First-principles data

* triclinic TaNb2VO8 (P-1): DFT (PBE) (remark: doubtful: the cell and its end members may not have kept one structure) excess enthalpy over a mechanical mixture of C2/m TaNb3O8 and C2/m TaV3O8 -32.97 meV atom⁻¹